harmonic transition-state theory on rev-vdW-DF2 gives the reaction Ru(dmbd)(CO)3* → Ru(CH3C(CH2)C(CH2)CH2)(CO)3* + H* on Al-terminated RuAl(100) precovered with 1.2 dmbd per nm² (1.61 nm² cell, dmbd: 2,3-dimethylbutadiene) (remark: this method missed its lab check on clean surfaces' barriers; the barrier may be far too high, as the path may not begin at the reactant's lowest pose; any barrier to entering the layer is left out; may be too fast, as any rise to the separated fragments isn't counted) a log10 of the reaction probability per collision from the gas (300 °C, if the layer doesn't block it) of -7.5.

harmonic transition-state theory on RPBE//rev-vdW-DF2 predicts that transfer of an H atom from adsorbed Mo((CH3)3CN)2(N(CH3)2)2 to the Mo(110) surface, giving Mo((CH3)3CN)2(CH3NCH2)(N(CH3)2)* + H*, with 14.3 Zn atoms per nm² already adsorbed (slab cell with a surface area of 1.75 nm²) (remark: may be too fast, as any rise to the separated fragments isn't counted) has a log10 of the reaction probability per collision from the gas (300 °C) of -32.6.

harmonic transition-state theory on optB88-vdW//rev-vdW-DF2 gives the reaction Al(CH3)2Cl* → Al(CH3)Cl* + CH3* on Al-terminated Al3Ti(110) whose surface already holds 3.6 CH3CH(CH3)O per nm² (slab cell with a surface area of 1.4 nm²) (remark: the same calculation in rev-vdW-DF2 missed its lab check on clean surfaces' barriers; the layer rearranges into a higher form than its reference, and a lower one may exist; no saddle, and the path may rise further; may be too fast, as any rise to the separated fragments isn't counted) a log10 of the reaction probability per collision from the gas (300 °C, if the layer doesn't block it) of -2.1.

harmonic transition-state theory on r2SCAN+rVV10//rev-vdW-DF2 gives the reaction W(CH3)6* → W(CH3)5* + CH3* on Si-terminated tetragonal WSi2(112) precovered with 14.5 Si per nm² (slab cell with a surface area of 1.24 nm²) (remark: the same calculation in rev-vdW-DF2 missed its lab check on clean surfaces' barriers; the search may have missed a lower arrangement of the layer; may be too fast, as any rise to the separated fragments isn't counted) a log10 of the reaction probability per collision from the gas (300 °C) of -4.3.

harmonic transition-state theory on RPBE//rev-vdW-DF2 gives bond scission in (CH3)2NNH2* to give N(CH3)2* and NH2* on Ru(0001) with a pre-existing CH2CHCHCH2 adlayer of density 2.0 nm⁻² (slab cell with a surface area of 1.02 nm²) (remark: any barrier to entering the layer is left out; may be too fast, as any rise to the separated fragments isn't counted) a log10 of the reaction probability per collision from the gas (300 °C, if the layer doesn't block it) of -9.5.

harmonic transition-state theory on rev-vdW-DF2 gives Ir(hfac)(CO)2* → Ir(hfac)(CO)* + CO* on Ir(111) at 23.0 B per nm² precoverage (1.61 nm² cell, hfac: hexafluoroacetylacetonate) (remark: this method missed its lab check on clean surfaces' barriers; the layer has a lower arrangement that the search missed; the surface itself rearranges; the layer rearranges into a higher form than its reference, and a lower one may exist; the search may have missed a lower arrangement of the layer; may be too fast, as any rise to the separated fragments isn't counted) a log10 of the reaction probability per collision from the gas (300 °C) of 0.0.

harmonic transition-state theory on RPBE//rev-vdW-DF2 gives the reaction Mo(C6H6)2* → Mo(cyclo[CCHCHCHCHCH])(C6H6)* + H* on Si-terminated tetragonal MoSi2(112) precovered with 6.1 Cl per nm² (slab cell with a surface area of 1.65 nm²) (remark: the surface itself rearranges; the layer rearranges into a higher form than its reference, and a lower one may exist; the search may have missed a lower arrangement of the layer; may include a further rebuilding of the surface; any barrier to entering the layer is left out; only an estimate, as no saddle converged; may be too fast, as any rise to the separated fragments isn't counted) a log10 of the reaction probability per collision from the gas (300 °C, if the layer doesn't block it) of -27.9.

harmonic transition-state theory on r2SCAN+rVV10//rev-vdW-DF2 predicts that the reaction AlH(CH3)2* → AlH(CH3)* + CH3* on Al/Ni-terminated NiAl(110) precovered with 7.5 CH3 per nm² (0.94 nm² cell) (remark: the same calculation in rev-vdW-DF2 missed its lab check on clean surfaces' barriers; the barrier may be far too high, as the path may not begin at the reactant's lowest pose; counts from the reactant's rearranged layer; the top may be too high, as its layer is in a higher form than the reactant's) has a log10 of the reaction probability per collision from the gas (300 °C, if the layer doesn't block it) of -1.7.

harmonic transition-state theory on RPBE//rev-vdW-DF2 predicts that the reaction Ti(C6H6)2* → Ti(C6H6)* + C6H6* on Si-terminated C54-TiSi2(111) precovered with 1.7 C6H6 per nm² (1.82 nm² cell) (remark: the path may rise further; any barrier to entering the layer is left out; only an estimate, as no saddle converged; may be too fast, as any rise to the separated fragments isn't counted) has a log10 of the reaction probability per collision from the gas (300 °C, if the layer doesn't block it) of -14.4.

harmonic transition-state theory on RPBE//rev-vdW-DF2 gives the reaction Rh(EtCp)(cod)* → Rh(EtCp)* + cod* on Rh(211) precovered with 11.2 H per nm² (1.78 nm² cell, cod: 1,5-cyclooctadiene) (remark: the barrier may be too high, as the path starts above the reactants' lowest state; a lower path, on which other bonds change too, may exist; DFT didn't follow the whole path; may be too fast, as any rise to the separated fragments isn't counted) a log10 of the reaction probability per collision from the gas (300 °C, if the layer doesn't block it) of -31.9.

harmonic transition-state theory on r2SCAN+rVV10//rev-vdW-DF2 gives the reaction SiH3N(CH3)2* → SiH2N(CH3)2* + H* on Si-terminated TaSi2(10-12) precovered with 7.9 CH3 per nm² (slab cell with a surface area of 1.53 nm²) (remark: the same calculation in rev-vdW-DF2 missed its lab check on clean surfaces' barriers; the layer has a lower arrangement that the search missed; the surface itself rearranges; may be too fast, as any rise to the separated fragments isn't counted) a log10 of the reaction probability per collision from the gas (300 °C, if the layer doesn't block it) of -10.3.

harmonic transition-state theory on rev-vdW-DF2 gives HCl* → Cl* + H*, CoAl(110), Al/Co-terminated, 7.7 Cl·nm⁻² pre-adsorbed (slab cell with a surface area of 0.91 nm²) (remark: this method missed its lab check on clean surfaces' barriers; any barrier to entering the layer is left out; the saddle is mainly another motion than the bond's breaking) a log10 of the reaction probability per collision from the gas (300 °C, if the layer doesn't block it) of -2.8.

harmonic transition-state theory on r2SCAN+rVV10//rev-vdW-DF2 gives the reaction Co(EtCp)2* → Co(EtCp)* + (EtCp)* on Si-terminated CoSi2(111) precovered with 8.1 H per nm² (1.49 nm² cell) (remark: the same calculation in rev-vdW-DF2 missed its lab check on clean surfaces' barriers; the layer has a lower arrangement that the search missed; any barrier to entering the layer is left out; the saddle is mainly another motion than the bond's breaking; may be too fast, as any rise to the separated fragments isn't counted) a log10 of the reaction probability per collision from the gas (300 °C, if the layer doesn't block it) of -5.2.

harmonic transition-state theory on r2SCAN+rVV10//rev-vdW-DF2 predicts that the reaction Si3H8* → SiH3SiHSiH3* + H* on Si-terminated NiSi2(111) precovered with 5.2 CH2CHCH2 per nm² (1.15 nm² cell) (remark: the same calculation in rev-vdW-DF2 missed its lab check on clean surfaces' barriers; the layer has a lower arrangement that the search missed; the surface itself rearranges; the layer rearranges into a lower form than its reference; the search may have missed a lower arrangement of the layer; the barrier may be too low, as DFT didn't follow the whole path) has a log10 of the reaction probability per collision from the gas (300 °C, if the layer doesn't block it) of -11.9.

harmonic transition-state theory on RPBE//rev-vdW-DF2 predicts that SiHCl3(ads) → SiCl3(ads) + H(ads) on Si-terminated IrSi(011), axes b < a < c, at an F precoverage of 5.1 nm⁻² (slab cell with a surface area of 1.57 nm²) (remark: any barrier to entering the layer is left out; may be too fast, as any rise to the separated fragments isn't counted) has a log10 of the reaction probability per collision from the gas (300 °C, if the layer doesn't block it) of -13.2.

harmonic transition-state theory on r2SCAN+rVV10//rev-vdW-DF2 predicts that the reaction Cu(P(CH3)3)(acac)* → Cu(P(CH3)3)* + acac* on Al-terminated θ-CuAl2(001) precovered with 16.4 H per nm² (1.83 nm² cell, acac: acetylacetonate) (remark: the same calculation in rev-vdW-DF2 missed its lab check on clean surfaces' barriers; the surface itself rearranges; the layer rearranges into a higher form than its reference, and a lower one may exist; may include a further rebuilding of the surface; may be too fast, as any rise to the separated fragments isn't counted; further bonds break past the saddle) has a log10 of the reaction probability per collision from the gas (300 °C, if the layer doesn't block it) of 0.0.

harmonic transition-state theory on r2SCAN+rVV10//rev-vdW-DF2 predicts that the reaction Ni(dmap)2* → Ni(CH3N(CH3)CHCH(CH3)O)(dmap)* + H* on Ni/Si-terminated NiSi(111) precovered with 3.9 CH3 per nm² (1.54 nm² cell, dmap: 1-dimethylamino-2-propoxide) (remark: the same calculation in rev-vdW-DF2 missed its lab check on clean surfaces' barriers; the layer rearranges into a higher form than its reference, and a lower one may exist; may be too fast, as any rise to the separated fragments isn't counted) has a log10 of the reaction probability per collision from the gas (300 °C, if the layer doesn't block it) of 0.0.

harmonic transition-state theory on r2SCAN+rVV10//rev-vdW-DF2 predicts that the reaction Si3H8* → SiH3SiH2SiH2* + H* on Si-terminated NbSi2(10-12) precovered with 7.8 CH3O per nm² (1.53 nm² cell) (remark: the same calculation in rev-vdW-DF2 missed its lab check on clean surfaces' barriers; the barrier may be too high, as the path starts above the reactants' lowest state; the surface itself rearranges; the layer rearranges into a higher form than its reference, and a lower one may exist) has a log10 of the reaction probability per collision from the gas (300 °C, if the layer doesn't block it) of -18.9.

harmonic transition-state theory on RPBE//rev-vdW-DF2 predicts that the transfer of one iodine atom from AlI3* to the surface, leaving AlI2*, on Al3Sc(111) (Al/Sc-terminated, 4.3 preadsorbed N(CH3)2/nm²) (slab cell with a surface area of 1.16 nm²) (remark: the layer rearranges into a higher form than its reference, and a lower one may exist; any barrier to entering the layer is left out; may be too fast, as any rise to the separated fragments isn't counted) has a log10 of the reaction probability per collision from the gas (300 °C, if the layer doesn't block it) of -17.1.

harmonic transition-state theory on RPBE//rev-vdW-DF2 predicts that the reaction Rh(CH2CHCH2)(CO)2* → Rh(CH2CHCH)(CO)2* + H* on Si-terminated MnP-type RhSi(011) (axes b < a < c) precovered with 3.8 CH2CHCH2 per nm² (1.58 nm² cell) (remark: the layer has a lower arrangement that the search missed; the barrier may be far too high, as the path may not begin at the reactant's lowest pose; the barrier may be too low, as DFT didn't follow the whole path; any barrier to entering the layer is left out; may be too fast, as any rise to the separated fragments isn't counted) has a log10 of the reaction probability per collision from the gas (300 °C, if the layer doesn't block it) of -24.6.

harmonic transition-state theory on rev-vdW-DF2 predicts that dissociation of adsorbed SiH2I2 into SiHI2* and H* on the Ru/Si-terminated (110) surface of CsCl-type RuSi at an O precoverage of 12.3 nm⁻² (slab cell with a surface area of 0.97 nm²) (remark: this method missed its lab check on clean surfaces' barriers; the layer has a lower arrangement that the search missed; the surface itself rearranges; counts from the reactant's rearranged layer; the search may have missed a lower arrangement of the layer; may include a further rebuilding of the surface) has a log10 of the reaction probability per collision from the gas (300 °C, if the layer doesn't block it) of -7.5.